Simulation summary

We ran PET-MAD-S 1.6 (machine-learned potential) on CuAl2S3I in Cm (+4.5% uniaxial strain along [100]) and found that its strain energy per atom is 10.45 meV per atom and its longitudinal stress in uniaxial tension (+) or compression (−) is 3.317 GPa. We ran PET-OMat-S (machine-learned potential) on IrCu<sub>11</sub> in P-62m (biaxial ε<sub>∥</sub> = +3%, (11-20) plane) and found that its strain energy per atom is 14.28 meV per atom and its mean in-plane stress (negative in compression) is 6.026 GPa. We ran DFT (PBEsol) on ordered Co<sub>3</sub>Al<sub>0.5</sub>Ga<sub>0.5</sub> in P4/mmm (biaxial ε<sub>∥</sub> = +1.5%, (110) plane) (remark: doubtful) and found that its strain energy per atom is 3.995 meV per atom. We ran PET-OMat-S (machine-learned potential) on Ba<sub>6</sub>SiGeO<sub>2</sub> in I-42m (+3% strain along the [110] axis, no transverse cell relaxation) and found that its strain energy per atom is 4.948 meV per atom and its longitudinal stress in uniaxial tension (+) or compression (−) is 1.587 GPa. We ran r2SCAN meta-GGA on Tl<sub>2</sub>SeCl<sub>4</sub>Br<sub>2</sub> in I4/mmm (biaxial ε<sub>∥</sub> = -1.5%, (001) plane) and found that its strain energy per atom is 1.470 meV per atom and its mean in-plane stress (negative in compression) is -0.489 GPa. When Hg7O3Cl2 in Pbcm (-1% biaxial strain in the (001) plane) is calculated with r2SCAN meta-GGA, the strain energy per atom is 1.037 meV per atom and the mean in-plane stress (negative in compression) is -0.696 GPa. When BaTiS4 in C2/c (+1% biaxial strain in the (100) plane) is calculated with MACE-MPA-0 (machine-learned potential), the strain energy per atom is 0.992 meV per atom and the mean in-plane stress (negative in compression) is 0.565 GPa. When cinnabar-type HgSe in P3221 (+1.2% shear strain between [11-20] and [1-100]) is calculated with PET-OMat-S+D3(BJ) (machine-learned potential), the strain energy per atom is 0.164 meV per atom and the shear stress is 0.182 GPa. We ran r2SCAN meta-GGA on brownmillerite barium indate (biaxial ε<sub>∥</sub> = +0.5%, (001) plane) and found that its strain energy per atom is 0.390 meV per atom and its mean in-plane stress (negative in compression) is 0.942 GPa. We ran AM05 on InBr (indium(I) bromide) in Cmcm (biaxial ε<sub>∥</sub> = -4.5%, (010) plane) and found that its strain energy per atom is 15.86 meV per atom and its mean in-plane stress (negative in compression) is -1.815 GPa. We ran MACE-MPA-0 (machine-learned potential) on Chevrel-phase Mo<sub>3</sub>S<sub>4</sub> (under +1.5% shear between [11-20] and [0001]) and found that its strain energy per atom is 0.266 meV per atom and its shear stress is 0.307 GPa. When zircon-type ScVO4 in I41/amd (+3% biaxial strain in the (001) plane) is calculated with DFT (PBEsol), the strain energy per atom is 15.81 meV per atom and the mean in-plane stress (negative in compression) is 6.927 GPa. We ran PET-MAD-S 1.6 (machine-learned potential) on Cu<sub>2</sub>ZnO<sub>4</sub> in I4<sub>1</sub>/a (biaxial ε<sub>∥</sub> = -2.4%, (001) plane) and found that its strain energy per atom is 10.87 meV per atom and its mean in-plane stress (negative in compression) is -7.759 GPa. We ran PET-OMat-S (machine-learned potential) on murdochite-type Mg<sub>6</sub>MnO<sub>8</sub> (ε_[001] = -0.5%, uniaxial) and found that its strain energy per atom is 0.165 meV per atom and its longitudinal stress in uniaxial tension (+) or compression (−) is -1.045 GPa. When ZrTa<sub>2</sub>SnSe<sub>8</sub> in P2/m (ε_[010] = +1%, uniaxial) is calculated with SCAN+rVV10 (remark: doubtful: the cells may differ in a second way, such as a distortion that only some of them made, so their differences needn't come from the stated change), the strain energy per atom is -0.257 meV per atom and the longitudinal stress in uniaxial tension (+) or compression (−) is 0.222 GPa. When Pt3Ag5 in Cmmm (+6.75% shear strain between [100] and [010]) is calculated with EAM (force field), the strain energy per atom is 11.94 meV per atom and the shear stress is 3.719 GPa.